Computed values

AgAuCu3In [P3m1]; HSE06; calculated bandgap energy 0.00 eV
ordered Sn₀.₃₇₅Ge₀.₆₂₅ [P4̄3m, no. 215]; SCAN; calculated bandgap energy 0.00 eV
GeSi₂O₆ [C222, no. 21], biaxial ε_∥ = +0.8%, (001) plane; HSE06@PBE; calculated bandgap energy 6.63 eV
rubidium hafnium selenide (Rb₄HfSe₄) [I4̄2m, no. 121], biaxial ε_∥ = +0.75%, (001) plane; vdW-DF; calculated bandgap energy 1.68 eV
barium magnesium telluride (BaMgTe₂) [P4/mmm, no. 123]; HSE06; calculated bandgap energy 0.40 eV
ordered GaSe₀.₇₅S₀.₂₅ [P6₃mc, no. 186], pressure: 1.5 GPa; TASK; calculated bandgap energy 2.08 eV
ordered Cs₀.₅K₁.₅S [Fmmm, no. 69]; PBE0; calculated bandgap energy 3.65 eV
C₁₄H₁₈Br₂I₂N₂ [P1̄, no. 2]; HSE06; calculated bandgap energy 3.56 eV
Ga₂BPAs₂ [Imm2, no. 44], biaxial ε_∥ = +3%, (001) plane; HSE06; calculated bandgap energy 0.97 eV
barium strontium titanium sulfide (BaSrTiS₄) [I4mm, no. 107]; B3PW91; calculated bandgap energy 0.99 eV
intermetallic Fe₅PdNi₆ [Cmmm, no. 65], -4.5% axial strain in the [100] direction; PBEsol; calculated bandgap energy 0.00 eV
intermetallic MoPt₂ [Immm, no. 71]; HSE06; calculated bandgap energy 0.00 eV